{"compound": "V7Ge", "space_group": "Pm-3, cubic", "system": "In incorporated on the Ge sublattice (In_Ge), site fraction 1/4", "method": "PBEsol", "substitution energy E_sub [eV]": 2.05}
{"compound": "InBi3Te4", "space_group": "I4/mmm, tetragonal", "system": "(1 0 0) face, film thickness 6.4 Å", "method": "r²SCAN", "remark": "doubtful", "DOS within ~0.2 eV of EF [states/eV per atom]": 0.713}
{"compound": "Hf4ZrSe8Te2", "system": "neutral Zr-on-Hf antisite (Zr_Hf) (site 2 of 4) in a sheet, 30 atoms/cell", "method": "PBEsol", "remark": "doubtful: the cell may not be fully relaxed", "conduction band minimum below the vacuum level [eV]": 5.03}
{"compound": "MnNi6Zn", "space_group": "P-6m2, hexagonal", "system": "neutral O at an interstitial site (O_i), 24 atoms/cell", "method": "r²SCAN", "DOS within ~0.4 eV of EF [states/eV per atom]": 0.737, "spin polarisation in the vicinity of the Fermi level [%]": -45.11, "net magnetic moment of the simulation cell (spin only) [μ_B]": 20.71, "maximum site-projected spin moment [μ_B]": 3.622}